According to ωB97M-V//ωB97X-D3(BJ), the gas-phase dissociation Co(NH2)(chd)⁺ → Co(NH2)⁺ + chd (chd: 1,3-cyclohexadiene) (remark: not checked against measurements; a ground state's spin is unsure) has an energy of dissociation at 0 K of 2.58 eV. According to ωB97M-V//ωB97X-D3(BJ), the gas-phase fragmentation of SeH(NH₂)⁺ to H⁺ and neutral Se(NH₂) (remark: not checked against measurements) has an energy of dissociation at 0 K of 7.84 eV. At the ωB97M-V//ωB97X-D3(BJ) level, the gas-phase dissociation SnMe2(NH2)2⁺ → SnMe2(NH2) + NH2⁺ (remark: not checked against measurements) shows an energy of dissociation at 0 K of 6.25 eV. At the ωB97M-V//ωB97X-D3(BJ) level, the gas-phase reaction SbF⁻ → Sb⁻ + F (remark: not checked against measurements) shows an energy of dissociation at 0 K of 4.41 eV.